The etch step (*O)2SiF2 + CF3(g) → (*O)SiF2(CF3) + *O• (CF3• breaking the Si-O back bond, from the Si side; once the site has reacted with 1 HF) on α-cristobalite SiO2(101) surface with a coverage of 4.9 F/nm² (1.63 nm² supercell) was studied in RPBE//r2SCAN+rVV10 (remark: not checked against measurements), where its adsorption energy before reaction (negative if bound) equals 0.13 eV and its reaction energy (from the separated reactants to the product) equals 2.21 eV.
Within HSE06-D3(BJ)//r2SCAN+rVV10, the reaction Si3H8(g) → Si2H5* + SiH3* (dissociative adsorption; Si2H5 goes to the Ge rest atom and SiH3 to the Ge adatom) at an adatom and the nearest rest atom (bare Ge and bare Ge) on clean Ge(111)-(2×2) with adatoms (surface cell area 1.66 nm²) (remark: not checked against measurements) is found to have an adsorption energy before reaction (negative if bound) of -0.71 eV and a reaction energy (from the separated reactants to the product) of -1.74 eV.
Within r2SCAN+rVV10, the reaction Ga-N-H* + TaCl5 → Ga-N-TaCl4* + HCl (next cycle's ligand exchange; following N-H* + GaMe3 → N-GaMe2* + CH4 and then N-GaMe2* + NH3 → N-GaMe(NH2)* + CH4 and then N-GaMe(NH2)* + NH3 → N-Ga(NH2)2* + CH4; the grafted Ga is bonded to one N and one NH2 of the surface) on (0001) surface of β-Si3N4 covered with NH2 (6.0 nm⁻²) and NH (6.0 nm⁻²) (1.50 nm² surface cell) (remark: not checked against measurements) is found to have an adsorption energy before reaction (negative if bound) of -2.16 eV, a reaction energy (from the separated reactants to the separated products) of -1.21 eV, a reaction energy (from the separated reactants to the separated products, at the best site found) of -1.42 eV, a reaction energy (from the separated reactants to the adsorbed products, before desorption) of -1.69 eV and a desorption energy of the gaseous product of 0.48 eV.
The etch step H(g) → H (on the site's neighbour Ge), with the surface's Si-Ge parted (the first reaction of H• near the Si-Ge back bond of (*Ge)2SiCl2; once the site has reacted with 1 Cl2) on Cl-terminated Si0.5Ge0.5(100)-(2×1) with one Cl per dimer atom (near the site: one Ge that starts bonded to Si at 2.37, Si at 2.39, Si at 2.42 and Ge at 2.47 Å, 1.22 nm² cell) was studied in HSE06-D3(BJ)//r2SCAN+rVV10 (remark: not checked against measurements; includes the strain of a crowded layer; one random arrangement of the alloy), where its adsorption energy before reaction (negative if bound) equals -0.02 eV and its reaction energy (from the separated reactants to the product) equals -1.02 eV.
The ligand transfer F* + SiCl3(CH3) → Cl* + SiFCl2(CH3), which hands Cl to a top Al atom (originally bonded to 2 O and 2 F) on fluorinated α-Al2O3(0001), with 10.2 F per nm² (1.37 nm² cell) was studied in ωB97M-V//r2SCAN+rVV10 (remark: not checked against measurements; the starting site has a lower form), where its adsorption energy before reaction (negative if bound) equals -0.56 eV, its reaction energy (from the separated reactants to the separated products) equals -0.33 eV, its reaction energy (from the separated reactants to the adsorbed products, before desorption) equals -0.61 eV and its desorption energy of the gaseous product equals 0.28 eV.
Within RPBE//r2SCAN+rVV10, the etch step F2(g) → F (on a further Si and its neighbour Si) + F (on the site's own Si), with the surface's Si-Si parted (the first reaction of F2 near the Si-Si chain bond of (*Si)(*SiH)SiF2; once the site has reacted with 1 HF) on H-Si(110) surface with each top Si atom singly terminated (1.25 nm² supercell) (remark: not checked against measurements) is found to have an adsorption energy before reaction (negative if bound) of 0.06 eV and a reaction energy (from the separated reactants to the product) of -5.13 eV.